First-principles data

Formula  Space group  System  Functional  Result
Al2SiS  I-42d, no. 122  -  r²SCAN  largest principal value of the r2SCAN BTE lattice thermal conductivity tensor at 300 K 24.13 W/mK
AgAlTeS  Cc, no. 9  -  r²SCAN+rVV10  BTE-calculated LTC along the a axis at 300 K using r2SCAN 1.07 W/mK; phonon thermal conductivity along b at 300 K from r²SCAN Boltzmann transport calculations 0.88 W/mK; lattice thermal conductivity κ_L in the c direction at 300 K from the phonon BTE with the r2SCAN functional 1.30 W/mK; thermal-conductivity-weighted median phonon mean free path at 300 K from r2SCAN BTE calculations 19.8 nm; isotope-pure κ_ph at T = 300 K, averaged over directions (BTE, r2SCAN) 1.07 W/mK; four-phonon scattering fraction for heat-carrying modes at 300 K from the Boltzmann transport equation with r2SCAN 21.1 %
zinc-blende GeSi  F-43m  -  r²SCAN  BTE-calculated LTC along the a axis at 300 K using r2SCAN 135.14 W/mK; phonon thermal conductivity along b at 300 K from r²SCAN Boltzmann transport calculations 135.14 W/mK; lattice thermal conductivity κ_L in the c direction at 300 K from the phonon BTE with the r2SCAN functional 135.14 W/mK; thermal-conductivity-weighted median phonon mean free path at 300 K from r2SCAN BTE calculations 878.6 nm; isotope-pure κ_ph at T = 300 K, averaged over directions (BTE, r2SCAN) 204.19 W/mK; four-phonon scattering fraction for heat-carrying modes at 300 K from the Boltzmann transport equation with r2SCAN 12.0 %
Fe3GaSi2  P6/mmm, no. 191  -  r²SCAN  theoretical density 6.02 g/cm^3; energy relative to competing phases 13 meV per atom; atomisation energy per atom 4.57 eV per atom; electronic DOS g(E_F) 0.26 per eV per atom
LiSr3SbO6  R-3c, no. 167  -  HSE  calculated VBM–CBM gap 5.11 eV
Fe3Co7  C2/m, no. 12  -  phonons alone in PBEsol, with the spins held in order, at 300 K  mean free path of conduction electrons at 300 K limited by lattice vibrations alone 46.7 nm; electron-phonon resistivity ρ_e-ph at T = 300 K 3.38 μΩ cm
PbAu2F8  P-1, no. 2  temperature: 300, mass of: Pb, mass: 118.7  Boltzmann equation in r²SCAN+rVV10, with Pb's mass set to 118.7  coherence fraction κ_C/(κ_P + κ_C) at 300 K from r2SCAN BTE calculations with one element's mass modified 11.99 %; 4-phonon to total scattering rate ratio τ_4ph⁻¹/τ_tot⁻¹ for heat-carrying modes with one element's mass rescaled (phonon BTE, r2SCAN, 300 K) 12.6 %; phonon mean free path at 50% cumulative lattice thermal conductivity at 300 K (BTE, r2SCAN, one element's mass changed) 14.1 nm; lattice thermal conductivity along the a axis at 300 K from the Boltzmann transport equation in r2SCAN with the atomic mass of one element changed 2.05 W/mK; b-axis lattice thermal conductivity at 300 K (BTE, r2SCAN) with the atomic mass of one element changed 1.34 W/mK; phonon thermal conductivity in the c direction at 300 K from the BTE with r2SCAN force constants and one element assigned a different mass 2.11 W/mK
Ga2SiO5  Pnnm, no. 58  -  Boltzmann equation in r²SCAN  coherence fraction κ_C/(κ_P + κ_C) at 300 K from r2SCAN BTE calculations 9.86 %; ratio of largest to smallest principal lattice thermal conductivity at 300 K from the phonon Boltzmann equation at the r²SCAN level 1.72; lattice thermal conductivity along the least conductive direction at 300 K (BTE, r2SCAN) 3.82 W/mK; r2SCAN average phonon linewidth-to-frequency ratio at 300 K 2.8 %; mean phonon thermal conductivity at 300 K calculated with the r2SCAN functional 5.42 W/mK
RaTeO4  Pbcn  -  r²SCAN  magnetization M 0.00 μB/atom
AgZn2InTe4  I-42m  -  r²SCAN with independent particles and HSE06's gap, at long wavelengths  long-wavelength birefringence in the independent-particle approximation 0.005; n(0) (IPA) 2.84
Na2Pd3Sn5  Pnma, no. 62  gap: HSE06  Meep, on r²SCAN  mask-induced best-focus difference between two pitches 12.8 nm; dense L/S contrast of the mask 93.6 %
Y3Zr2N4  C2/m, no. 12  -  r²SCAN  electrical resistivity due to phonon scattering at 300 K in the direction of highest conductivity (r²SCAN plus any spin-orbit coupling correction) 43.32 μΩ cm
AlSbO4  Cmmm, no. 65  -  r²SCAN  E_form -2.31 eV per atom
HgCd2Se3  Imm2  -  r²SCAN+rVV10  calculated minimum direct energy gap 0.42 eV
Sr3Ga2O6  I4/mmm, no. 139  -  HSE  calculated minimum direct energy gap 3.57 eV
BaGa2Sb2O7  R32, no. 155  -  HSE  V/N 18.2 Å3/atom